First-principles data

amorphous In-Ga-Zn oxide (In:Ga:Zn = 5:1:3), metal with a share of the trapped electrons at an O vacancy holding one H (charge -1; with two electrons trapped on metals) / LAK ΔSCF on r2SCAN geometries (remark: not checked against measurements; a learned potential made the glass; without the cell's charged background, about 0.2 eV higher per unit of positive charge; most sites may ionize in a larger cell; most sites are probably less stable than at charge +1) / mean shift in In 3d core-electron binding energy (ΔCEBE) across 10 sites where the atom is indium, measured from that element's average in the defect-free film -0.40 eV / lowest In 3d binding energy shift among 10 In sites with respect to the In average in the defect-free film -0.70 eV / ΔBE(In 3d) relative to the In mean in the defect-free film (max of 10 In sites) -0.06 eV / mean In 3d core-level binding-energy shift over the 3 sites bonded to 4 O (relative to the In mean in the defect-free film) -0.44 eV / mean In 3d core-level binding-energy shift over the 4 sites bonded to 5 O (relative to the In mean in the defect-free film) -0.44 eV
ytterbium-doped HfO$_{2}$ in the polar Pca2_1 phase, Yb on 6.25% of cation sites with compensating V_O on 1.56% of O sites, stress-free boundary conditions, one quasirandom Hf$_{30}$Yb$_{2}$O$_{63}$ simulation cell, whole-cell polarization switching that swaps polar and spacer layers / r2SCAN+rVV10 (remark: not checked against measurements; another path to the same state is lower) / transition-state energy for polarization switching, relative to the initial polar state 99.4 meV per formula unit
Mg substituting for Sn in free-standing monolayer 1T-SnS$_{2}$ / r2SCAN+rVV10 (remark: not checked against measurements) / formation energy when neutral (from hcp Mg and α-Sn) 0.01 eV
CH$_{3}$CH(CH$_{3}$)NCH(O)CHNCH(CH$_{3}$)CH$_{3}$* fragmentation step giving CH$_{3}$CH(CH$_{3}$)NCHCHO* + CH$_{3}$CH(CH$_{3}$)N* on an Ni(111) slab / harmonic transition-state theory on optB88-vdW//rev-vdW-DF2 (remark: the same calculation in rev-vdW-DF2 missed its lab check on barriers) / log10 of the forward rate constant in s⁻¹ at 200 °C 7.5 / log10 of the forward rate constant in s⁻¹ at 300 °C 8.6 / log10 of the forward rate constant in s⁻¹ at 400 °C 9.3 / lg(k$_{rev}$/s⁻¹) at 300 °C, site-normalised, unit coverages -2.4
Cu$_{3}$Al (Pmmn, orthorhombic), Al$_{\mathrm{Cu}}$, Cu(2b) site, setting with a < b / RPBE + dilute-defect thermodynamics (remark: not checked against measurements) / effective E$_{f}$ of the defect in stoichiometric material at low T 0.35 eV
silicon, As$_{\mathrm{Si}}$, defect charge of +1 / PBEsol / As self-force constant (same in all directions) 11.8 eV/Å²
clean W(110) surface, surface W atom (bonded to H and 10 W; level with the adsorbate-free surface's top heavy atom; one of 3 alike) beside reacted Ta(NMe2)5 (split into C8H24N4Ta (on W) and C2H6N (on W)), surface coverage 0.88 nm⁻² / RPBE ΔSCF on r2SCAN+rVV10 geometries (remark: its lab check passed, but had no case like this; other products may be lower) / W 4f7/2 XPS peak position on a Fermi-referenced binding-energy scale calibrated with one measured line 31.10 eV / W 4f7/2 chemical shift referenced to the substrate's own W 4f7/2 line -0.29 eV
gaseous FeCl(CO)3⁻, anion of: tricarbonylchloroiron / ωB97M-V//ωB97X-D3(BJ) / ground-state multiplicity 3
solid Sn(C8H15N2)2 (C8H15N2 has SMILES CC(C)(C)N=C1CCC[N-]1), molecular solid, space group: P21/c, formula units per primitive cell: 4 / rev-vdW-DF2 / volumetric mass density 1.481 g/cm^3 / unit cell dimension along the unique axis 18.808 Å
product complex of the gas-phase reaction HN(CH3)2 + Si(OH)3(Si(OH)3) → SiH(OH)3 + Si(OH)3(N(CH3)2), singlet; second reactant: a molecular model of an oxygen vacancy, which is an Si-Si bond; surface modeled: silica / ωB97M-V//ωB97X-D3(BJ) (remark: not checked against measurements) / H − H(separated reactants) at 298 K -148.1 kJ mol⁻¹
gaseous ZrCpCl3 / PBE0-D3(BJ) / d$_{min}$(Zr-C), centre to ligand 2.486 Å / length of the longest bond between the Zr center and a ligand C atom 2.495 Å / Zr–Cl distance, centre to ligand 2.355 Å / IAO partial charge of the central Zr atom 1.26 e / partial atomic charge of the central Zr by Bader partitioning 2.28 e
unsupported 7-cation-layer (100) slab cleaved from ferroelectric o-Hf$_{0.5}$Zr$_{0.5}$O$_{2}$ (Pca21), [001] polar axis, Hf and Zr on alternating atomic planes, pristine surfaces / one-shot HSE06 on r2SCAN+rVV10 orbitals and geometries (remark: not checked against measurements; the k-mesh can miss a band edge) / ionization energy I at the face with positive polarization charge 8.11 eV / ionization energy of the negative polar surface 8.36 eV / electron affinity (EA) on the face with positive polarisation charge 3.05 eV / P− surface electron affinity 3.29 eV / computed E$_{g}$ (counting any surface states) 5.06 eV
Sn_S substitutional impurity in unsupported 2D penta-PdS$_{2}$ / HSE06 / preferred charge state when the Fermi level lies at the middle of the band gap 0.00 e / stable charge state, max. 0.00 e / stable charge state, min. -1 e
OH- and NH-terminated β-Si$_{3}$N$_{4}$(0001) (6.0 OH/nm², 6.0 NH/nm²), butanal adsorbed, supercell area of 1.50 nm² / transition-state theory on r2SCAN+rVV10 (remark: not checked against measurements; the slab has a lower form) / activation energy of non-dissociative desorption at 250 °C (Arrhenius) 0.66 eV / log10 of the pre-exponential for desorption of the adsorbed molecule without reaction, in s⁻¹, at 250 °C 16.7 / 150 °C rate constant for desorption as the intact molecule, as log10(k/s⁻¹) 8.8 / 250 °C rate constant for desorption as the intact molecule, as log10(k/s⁻¹) 10.3 / 350 °C rate constant for desorption as the intact molecule, as log10(k/s⁻¹) 11.3 / 450 °C rate constant for desorption as the intact molecule, as log10(k/s⁻¹) 12.1
amorphous phase of In-Ga-Zn-O with 1:2:1 cation stoichiometry, Ga atom (bonded to 4 O at 1.81 to 1.89 Å) (the 3rd highest in coupling of 3 such), defect-free, melt-quenched sample 4 / LAK on r2SCAN geometries (remark: such values missed their lab check; a learned potential made the glass) / ⁷¹Ga NMR quadrupolar coupling parameter C_Q -14.2 MHz
gaseous AuS⁺, triplet, cation of: gold monosulfide / ωB97X-D3(BJ) / zero-point vibrational energy 0.023 eV / harmonic vibrational wavenumber 369 cm⁻¹
amorphous Al2O3 on bixbyite In2O3(001), mean line of the regular O atoms inside the bixbyite In2O3 in a stack / PBEsol ΔSCF on HSE06 geometries (remark: one small model of the interface) / core-level O 1s binding energy (from the valence band maximum of bixbyite In2O3, calibrated to one measured line) 528.20 eV
amorphous phase of In-Ga-Zn-O with 1:3:2 cation stoichiometry, O atom (bonded to 1 In and 2 Ga; 2.66 Å from the defect) at interstitial H (charge +1; as a hydroxyl; nearest metals Ga at 2.4 Å, Ga at 2.5 Å, Ga at 2.5 Å, Ga at 2.7 Å and In at 3.2 Å) / r2SCAN (remark: not checked against measurements; a learned potential made the glass; without the cell's charged background, about 0.2 eV higher per unit of positive charge; with the core hole its sign may differ) / initial-state O 1s core-level binding energy shift relative to the O average in the defect-free film 0.14 eV / initial-state ΔBE(O 1s) vs. the same atom without the defect 0.12 eV
GaMe3 adsorbed on bare α-Al2O3(0001), coverage 0.73 per nm², reacted: split into GaCH3 (on O) and 2 × CH3 (on Al), 2 Ga-C bonds opened / RPBE-D3//r2SCAN+rVV10 (remark: not checked against measurements; other products may be lower) / reactive adsorption energy from the gas (negative if exothermic) -2.62 eV
third transition state in the aqueous cleavage of the Al-N bond of Al(OH)2(H2O)-NHAl(OH)2(H2O) (a cluster model of AlN) by HF2⁻ with NH4⁺, 3 further explicit waters, etchant at 1 mol/L, its parts already together, a path on which the metal first binds the new group; at this point: Al-N breaks / B3LYP-D4/C-PCM / Al–N distance to the leaving group 3.201 Å / magnitude of the imaginary frequency ν‡ 140 cm⁻¹
aqueous equilibrium H2P2O7²⁻ ⇌ HP2O7³⁻ + H⁺, ligand, in any protonation state: pyrophosphate / PBE0-D3(BJ)/SMD//B3LYP-D4 with no outer waters and a literature proton hydration energy (remark: the same calculation in ωB97M-V/SMD missed its lab check; the method's mean absolute error on like measurements is 3.8 log units) / pKa value at 25 °C 12.8
amorphous InGaZnO4 of low density (5.53 g/cm³), Zn atom (neighbours O at 1.89, 1.94, 2.02 and 2.06 Å; nearest metal In at 3.06 Å), defect-free, quenched sample 4 / LAK ΔSCF on r2SCAN geometries (remark: not checked against measurements; a learned potential made the glass) / Zn 2p binding energy relative to the average for zinc in the defect-free film 0.04 eV
bare Cu(111), Si2Cl6 adsorbed on a full inhibitor layer of butanethiol (bound by BuSH → C4H9S* + ½ H2; 6.1 per nm²), 1.48 nm² cell / r2SCAN+rVV10 / minimum interatomic distance between Cl of the adsorbed molecule and H of the inhibitor layer 2.89 Å / elevation of the precursor's Si above the highest non-hydrogen atom of the undisturbed layer 3.9 Å / q$_{Bader}$ of the adsorbed molecule 0.00 e
Pca2₁ Hf$_{0.5}$Zr$_{0.5}$O$_{2}$ with 6.25% Ti on the cation sites, (001)-oriented film at -3% biaxial strain, single Hf$_{15}$Zr$_{15}$Ti$_{2}$O$_{64}$ special quasirandom structure / HSE06 on r2SCAN+rVV10 geometries (remark: not checked against measurements) / computed E$_{g}$ (counting any defect levels) 4.74 eV